Simulation summary

Al7Ba2Si (P-4m2) / DFT-r2SCAN (remark: metallic, and in good metals electrons carry most of the heat) / carrier thermal conductivity at 300 K according to the Wiedemann–Franz law: 24 W/m·K / B/G ratio: 1.47 / longitudinal speed of sound: 5.48 km s⁻¹ / transverse speed of sound: 3.27 km s⁻¹ / average sound velocity: 3.62 km s⁻¹ / characteristic Debye temperature Θ: 377 K / glass limit of κ_lat: 0.82 W/m·K
ε-SnAg3 (Pmmn) / DFT-r2SCAN / mean atoms-in-molecules (AIM) charge on Ag: -0.08 e / mean atoms-in-molecules (AIM) charge on Sn: 0.25 e
MnMgP2O7 (P21/c) / r²SCAN+U / absolute value of eQV_zz/h at the manganese nucleus: 25.6 MHz / highest nuclear quadrupole resonance frequency of manganese: 7.02 MHz
Cu4FeSc5 (P4/mmm) / DFT-r2SCAN / V/N: 16.9 Å³/atom
IrLaSb (I41md) / r²SCAN+rVV10 / V/N: 24.9 Å³/atom
RhSe (Cmcm) / r²SCAN+rVV10 / imaginary dielectric function ε2 (interband only) at 3 eV: 12 / imaginary dielectric function ε2 (interband only) at 5 eV: 5.1
InMgGe (P-62m) / DFT-r2SCAN / ΔHf: -0.07 eV per atom
Al4CeC4 (I4/m) / DFT-r2SCAN / Al–C nearest-neighbor distance: 1.97 Å / Ce–C nearest-neighbor distance: 2.74 Å